## reaction Ru(chd)(CO)3* → Ru(chd)(CO)2* + CO* on Ru(10-15) precovered with 5.9 O per nm², 1.69 nm² cell, chd: 1,3-cyclohexadiene
harmonic transition-state theory on r2SCAN+rVV10//rev-vdW-DF2 results
remark: the same calculation in rev-vdW-DF2 missed its lab check on clean surfaces' barriers; a ligand is bound by another atom than usual; the layer rearranges into a higher form than its reference, and a lower one may exist; an adsorbed state may be short-lived; the search may have missed a lower arrangement of the layer; may be too fast, as any rise to the separated fragments isn't counted
log10 k_f(200 °C) in s⁻¹: 11.7
log10 k_f(300 °C) in s⁻¹: 11.9
log10 k_f(400 °C) in s⁻¹: 12.0

## reaction Rh(EtCp)(CO)2* + H* → Rh(CO)2* + EtCpH* on Rh(111) precovered with 10.2 H per nm², 1.57 nm² cell, EtCpH: 1-ethylcyclopentadiene
harmonic transition-state theory on rev-vdW-DF2 results
remark: this method missed its lab check on clean surfaces' barriers; the barrier may be too high, as the path starts above the reactants' lowest state; may be too fast, as any rise to the separated fragments isn't counted
log₁₀(k_1/s⁻¹), forward step, per site with θ = 1 for each adsorbed reactant, T = 200 °C: -5.8
log₁₀(k_1/s⁻¹), forward step, per site with θ = 1 for each adsorbed reactant, T = 300 °C: -2.4
log₁₀(k_1/s⁻¹), forward step, per site with θ = 1 for each adsorbed reactant, T = 400 °C: 0.0